Calculated properties

When AlP (F-43m) with O on 6.25% of the P sites (1.5×10²¹ cm⁻³) (periodic array of neutral dopants, at the undoped r2SCAN lattice, site symmetry 3m, no spin-orbit coupling) is calculated with r2SCAN (remark: not checked against measurements), the shift on doping of the lowest level into which the conduction band edge splits (majority spin) is -0.959 eV, the spectral weight of the lowest level into which the conduction band edge splits (majority spin) is 11 %, the shift on doping of the second-lowest level into which the conduction band edge splits (majority spin) is 0.032 eV, the spectral weight of the second-lowest level into which the conduction band edge splits (majority spin) is 65 %, the shift on doping of the third-lowest level into which the conduction band edge splits (majority spin) is 0.479 eV and the spectral weight of the third-lowest level into which the conduction band edge splits (majority spin) is 17 %.
We ran spin-polarized r²SCAN+rVV10 on geometries relaxed without spin on a shorted capacitor of monoclinic (P21/c) Hf0.5Zr0.5O2 (001) between RuAl(110) electrodes (8 cation planes thick, ordered alloy, clamped to the polar phase's lattice, twofold axis a along the polar phase's long axis, CsCl-type RuAl strained to fit the film, abrupt single-domain model) (remark: not checked against measurements) and found that its energy relative to the same capacitor with a polar film is -21 meV per formula unit.
When a cluster of 6 titanium atoms on a silanized, (101)-oriented α-cristobalite SiO<sub>2</sub> substrate with 2.4 trimethylsilyloxy and 2.4 OH groups per square nanometre (lowest-energy 3D or upright configuration) is calculated with r²SCAN+rVV10 (remark: may include a change of the surface itself; an atom lies within the surface; the program warned about an electronic state; the heaped form may be barely stable, or a saddle), the shortest Ti-Ti distance within the cluster is 2.34 Å, the shortest distance to a surface H atom is 2.19 Å, the net Hirshfeld spin moment on the cluster is 1.9 μB and the adhesion energy against the free cluster frozen in this shape (positive if bound) is 1.99 eV.
We ran optB88-vdW on rev-vdW-DF2 geometries on an ordered monolayer of the carboxylic acid C8H8O2 (R-COOH → RCOO* + ½ H2, R = benzyl) on unmodified copper (111) (surface density 3.64 molecules per nm², 1 in each cell) (remark: not checked against measurements) and found that its reaction energy per molecule (from the uncoated surface and the gas, negative if favourable) is -1.23 eV.
We ran r2SCAN on B on Mg's site next to B on Mg's site in MgO (Fm-3m) (charge +2, Ci symmetry, local vibrational mode: the 5th highest of 8, mostly of atoms other than the defect's B and B) (remark: its lab check passed, but had no case like this) and found that its isotope shift of the harmonic wavenumber (¹⁰B in place of ¹¹B at both of the defect's B) is 2.6 cm-1.
When a Ta atom (in C12H29N3Ta; bonded to 3 N, and to 3 O of the surface) of the adsorbed product of the step O-H* + Ta(NtBu)(NEt2)3 → O-Ta(NtBu)(NEt2)2* + HNEt2 on hydroxylated monoclinic ZrO2(001), with 7.5 bridging OH per nm² (coverage 0.93 per nm²) is calculated with PBEsol ΔSCF on r²SCAN+rVV10 geometries (remark: not checked against measurements; the product may have lower forms; less sure for a transition metal in a compound), the core-level Ta 4f7/2 binding-energy shift (relative to Ta bonded to 4 N in gaseous Ta(NtBu)(NEt2)3) is 0.28 eV.
We ran LAK on r²SCAN geometries on a Ga atom (bonded to 4 O; to 5 O without the defect; 1.45 Å from the defect) at an O vacancy (charge 0; the missing O was bonded to 3 Ga; nearest metals Ga at 1.4 Å, Ga at 2.2 Å, Ga at 2.8 Å, Zn at 3.3 Å and Ga at 3.3 Å) in amorphous gallium-zinc oxide (2:1 Ga:Zn) (remark: such values missed their lab check; a learned potential made the glass) and found that its quadrupole coupling C_Q of ⁷¹Ga is 11.7 MHz.
When an interstitial H atom next to Mg on the B site in cubic boron nitride (charge +1, spin 1/2, about Cs symmetry, nucleus: B with 4 N at 1.52 to 1.57 Å, 1.52 Å from the atom with the most spin, mean of 2 alike) is calculated with DD-PBE0 on HSE06 geometries (remark: probably depends on the cell's size), the isotropic ¹¹B hyperfine coupling a is -14.3 MHz, the axial ¹¹B hyperfine coupling b (A∥ = a + 2b) is 1.38 MHz, the quadrupole coupling eQVzz/h of ¹¹B is -0.33 MHz and the net spin on the atom (in its Voronoi cell) is -0.002 electrons.
We ran HSE06 on r²SCAN+rVV10 geometries on HfO<sub>2</sub>:(Ca,Ta) in the polar Pca2₁ phase, on 6.25% and 12.5% of cation sites respectively (zero stress, single Hf<sub>26</sub>Ta<sub>4</sub>Ca<sub>2</sub>O<sub>64</sub> SQS, homogeneous polarization switching via the tetragonal phase) (remark: not checked against measurements) and found that its switching barrier is 64.0 meV per formula unit.
When a Ga atom (bonded to 5 O at 1.89 to 2.03 Å) in amorphous In-Ga-Zn oxide (In:Ga:Zn = 3:1:1) (defect-free, quenched sample 6) is calculated with r2SCAN (remark: such values missed their lab check; a learned potential made the glass), the quadrupole coupling C_Q of ⁷¹Ga is 17.8 MHz and the field-gradient asymmetry η is 0.31.
When ethyl thiol on an unpassivated nickel (100) surface (coverage 1.04 per nm², reacted: split into C2H5S (on Ni) and H (on Ni), 1 S-H bond opened) is calculated with vdW-DF2 (remark: the same calculation in r2SCAN+rVV10 missed its lab check; other products may be lower), the reactive adsorption energy from the gas (negative if exothermic) is -2.03 eV.
When interstitial Be at the core of the 30° Shockley partial dislocation with As core atoms in boron arsenide (No. 216) (Burgers vector 1/6⟨112⟩, line along ⟨110⟩, glide plane (111), core structure: glide set, with its core atoms paired along the line, one defect per 13.5 Å of line) is calculated with r2SCAN (remark: this method missed its lab check in Si), the binding energy to the dislocation (positive if they attract, Fermi level 0.11 eV above the valence band) is 1.13 eV and the binding energy to the dislocation (positive if they attract, Fermi level 0.7 eV above the valence band) is 2.33 eV.
When C<sub>2</sub>H<sub>6</sub>/rutile SnO<sub>2</sub>(110), hydroxylated (terminal OH: 4.7 nm⁻², bridging OH: 4.7 nm⁻²) (adsorbed as the whole molecule, 0.78 per square nanometre) is calculated with rev-vdW-DF2//r²SCAN+rVV10 (remark: not checked against measurements; depends on the slab's thickness), the adsorption energy (negative if bound) is -0.20 eV.
We ran HSE06 ΔSCF on r²SCAN geometries on a Ga atom (with a share of the trapped electrons; neighbours O at 1.88, 1.88 and 1.91 Å; nearest metal In at 2.58 Å; 3.11 Å from the defect) at an O vacancy holding one H (charge -1; as H on metal; the missing O was bonded to 3 In; nearest metals In at 1.8 Å, In at 2.3 Å, In at 2.5 Å, Zn at 2.9 Å and Ga at 3.0 Å) in amorphous phase of In-Ga-Zn-O with 2:3:1 cation stoichiometry (remark: not checked against measurements; a learned potential made the glass; metals trap two of the electrons, and in HSE06 such forms are almost never as stable as charge +1; without the cell's charged background, about 0.2 eV higher per unit of positive charge) and found that its core-level Ga 2p binding-energy shift (relative to its element's mean in the defect-free film) is -0.41 eV.
We ran DLPNO-CCSD(T)/CBS//B3LYP-D4 plus ωB97M-V/SMD solvation on Si–O bond scission in SiF<sub>3</sub>-OSiH<sub>3</sub>, a molecular model of SiO<sub>2</sub>, via acidic hydrolysis with H<sub>3</sub>O⁺ in water (no explicit water beyond the model, etchant concentration 1 mol·L⁻¹, associative mechanism) (remark: this method missed its lab check; with so few waters the separated reactants lie too high, so the etchant seems too reactive) and found that its Gibbs energy of the first transition state relative to the separated reactants (Si-O forms and H transfer, 25 °C) is 115.1 kJ/mol, its Gibbs energy of the intermediate relative to the separated reactants (adduct, 25 °C) is 73.2 kJ/mol, its Gibbs energy of the second transition state relative to the separated reactants (Si-O breaks and H transfer, 25 °C) is 113.9 kJ/mol and its Gibbs energy of the product complex relative to the separated reactants (25 °C) is 54.9 kJ/mol.
When a surface Al atom (bonded to 4 O, and to Cl of the adsorbate; 1.0 Å below the adsorbate-free surface's top heavy atom) beside intact adsorbed TiCl4 on bare a-Al<sub>2</sub>O<sub>3</sub> (θ = 0.90 nm⁻²) is calculated with r²SCAN on r²SCAN+rVV10 geometries (remark: one small patch, and a learned potential made the glass; at best metastable, as a reacted form is lower), the Bader charge of Al (ground state) is 2.48 e and the Bader charge of Al (with the core hole, counting its charge) is 2.85 e.
We ran r²SCAN ΔSCF on Ta on the Ti site in rutile (titanium dioxide) (charge +1, atom: O with 1 Ta at 1.97 Å and 2 Ti at 2.00 Å, 2.0 Å from the defect) (remark: such values missed their lab check) and found that its core-level O 1s binding-energy shift (relative to the perfect crystal) is 0.25 eV, its initial-state part of the O 1s shift (relative to the perfect crystal) is 0.09 eV and its final-state (screening) part of the O 1s shift (relative to the perfect crystal) is 0.16 eV.
When Pt(MeCp)Me3 adsorbed on hydroxylated monoclinic HfO2(001), with 7.6 bridging OH per nm² (adsorbed as the whole molecule, 0.95 per square nanometre) is calculated with r²SCAN+rVV10, the deformation energy of the surface is 0.08 eV, the deformation energy of the adsorbate is 0.04 eV, the interaction energy of the deformed adsorbate and surface is -0.97 eV and the nonlocal dispersion term of the adsorption energy is -0.58 eV.
We ran binary-encounter-Bethe (BEB) theory on G0W0 levels//ωB97X-D3(BJ) on gaseous PCl2(OiPr) (name: dichloro(isopropoxy)phosphine) (remark: not checked against measurements) and found that its total electron-impact ionization cross section at 12 eV is 0.373 Å², its total electron-impact ionization cross section at 15 eV is 2.38 Å², its total electron-impact ionization cross section at 20 eV is 6.92 Å², its total electron-impact ionization cross section at 30 eV is 13.5 Å², its total electron-impact ionization cross section at 50 eV is 18.9 Å² and its total electron-impact ionization cross section at 70 eV is 20.0 Å².
When the MgCl<sub>2</sub> (top)/PtSe<sub>2</sub> (bottom) bilayer with antiparallel alignment and AbC AcB stacking (site order bottom to top, uppercase = anion, coherently strained layers) is calculated with LDA (remark: not checked against measurements), the interlayer spacing between the facing atomic planes is 3.015 Å, the electrostatic potential step (vacuum above minus below) is 237.7 mV, the interlayer shear mode of rigid layers is 18.6 cm-1 and the interlayer breathing mode of rigid layers is 32.9 cm-1.
When rutile TiO2 with 3 V for Ti and 1 Li for Ti in 16 formula units (lowest arrangement found, stress-free, space group P1, the ideal rutile cell's axes a ≤ b) is calculated with r²SCAN+rVV10 (remark: not checked against measurements), the lattice constant a is 4.584 Å, the lattice constant b is 4.585 Å, the lattice constant c is 2.934 Å, the volume per formula unit is 30.83 Å³ and the largest deviation of a cell angle from 90° is 0.8 degrees.
We ran PBEsol on the band of the antisymmetric Si-N stretch of NH bonded to two Si (one mode per cell) at the reacting site after the step Ru(dmbd)(CO)3 → Ru(dmbd)(CO)2* + CO (dmbd = 2,3-dimethylbutadiene) on β-Si3N4(0001) with 6.0 NH2 and 6.0 NH per nm² (1.5 nm² cell) (remark: not checked against measurements; the product may have lower forms) and found that its infrared intensity (per cell, field normal to the surface) is 0.0 km/mol.
We ran one-shot HSE06 on r²SCAN+rVV10 orbitals and geometries on an unsupported 8-cation-layer (101) slab cleaved from ferroelectric o-Hf<sub>0.5</sub>Zr<sub>0.5</sub>O<sub>2</sub> (Pca21) (polar axis along c, alternating Hf and Zr planes, 1 NH<sub>3</sub> adsorbed per 37 Å² surface cell on each side) (remark: not checked against measurements; the bare film is only metastable; it may have no barrier to the lower form; sensitive to the arrangement of H; only metastable) and found that its change in ionisation energy from the bare film (from the bulk band edge, mean of both faces) is -0.18 eV.
We ran r2SCAN on a Zn atom (bonded to 4 O at 1.85 to 2.14 Å) in amorphous gallium-zinc oxide (1:1 Ga:Zn) (non-defective cell, melt-quench realization 7) (remark: such values missed their lab check; a learned potential made the glass) and found that its quadrupole coupling C_Q of ⁶⁷Zn is 37.4 MHz and its field-gradient asymmetry η is 0.51.
We ran harmonic transition-state theory on rev-vdW-DF2 on the reaction Ir(EtCp)(chd)* → Ir(cyclo[C(CH2CH2)CHCHCHCH])(chd)* + H* on Ir(100) (chd: 1,3-cyclohexadiene) (remark: this method missed its lab check on barriers) and found that its log10 of the reaction probability per collision from the gas (300 °C) is 0.0.
When Mg on the Ga site next to Mg on the Ga site in β-gallium oxide (No. 12) (S = 3/2 center of charge +1 and roughly C1 symmetry, on one Ga site coordinated by 6 O at 2.00 Å on average and another by 6 O at 2.00 Å on average) is calculated with DD-PBE0 on HSE06 geometries, the net spin on all the Ga atoms is -0.05 electrons, the net spin on all the Mg atoms is -0.01 electrons and the net spin on all the O atoms is 3.06 electrons.
We ran r2SCAN on Cl replacing Si at the CoSi<sub>2</sub>(111)/Ta(110) coincidence interface (Si-terminated CoSi<sub>2</sub>, bcc Ta) (solute substituted into the most open Si site, one per 1.22 nm², 5:8 surface cells matched, rotation angle 24.7°, Ta strains 0.5% and -1.5%) (remark: not checked against measurements; an idealized interface, with no sites tried inside the Ta) and found that its segregation energy from a substitutional site in bulk CoSi2 (negative if bound) is -0.89 eV.
When one Re adatom on free-standing monolayer 1T-PtSe<sub>2</sub> with one Pt vacancy is calculated with rev-vdW-DF2 on r²SCAN+rVV10 geometries (remark: not checked against measurements; the top is a crossing of two electronic states; a trap on the path costs more to leave; from below, a trap on the path costs more to leave), the barrier to pass through the sheet from where it lands (from above) is 0.03 eV and the barrier to pass through the sheet from where it lands (from below) is 2.97 eV.
We ran RPBE//rev-vdW-DF2 on the reaction TiCpCl3* → TiCpCl2* + Cl* on Al-terminated Al3Ti(110) precovered with 7.1 CH3 per nm² (1.4 nm² surface supercell) (remark: the layer has a lower arrangement that the search missed; the saddle has no imaginary mode on a rigid slab; the program warned about an electronic state; the search may have missed a lower arrangement of the layer; the layer is metastable; it binds differently on the clean surface) and found that its energy of the transition state less that on the clean surface, both relative to the gas is 1.28 eV.
We ran ωB97M-V//r²SCAN+rVV10 on the etch reaction MgCl2(s) + CNCH3(g) → MgCl2(CNCH3)(g) of bulk MgCl2 (R-3m) (remark: only r2SCAN+rVV10 has a lab check's verdict) and found that its overall reaction energy per atom removed is 1.68 eV.
When gaseous BMe2(NC4H8) (name: dimethyl(pyrrolidino)borane) is calculated with G0W0@ωB97X-D3(BJ)//ωB97X-D3(BJ), the binding energy of occupied level 13 (counted from the highest, with levels of like energy grouped) is 17.3 eV, the binding energy of occupied level 14 (counted from the highest, with levels of like energy grouped) is 19.5 eV and the binding energy of occupied level 15 (counted from the highest, with levels of like energy grouped) is 19.6 eV.
We ran harmonic transition-state theory on RPBE//rev-vdW-DF2 on the reaction Rh(MeCp)(chd)* + O* → Rh(cyclo[CH2CHCHCHCHCH])(MeCp)* + OH* on Rh(111) (chd: 1,3-cyclohexadiene) (remark: an adsorbate's ring lies on the surface, and has nearly left its metal) and found that its log10 of the backward rate constant in s⁻¹ (300 °C, per site at unit coverages) is -1.7.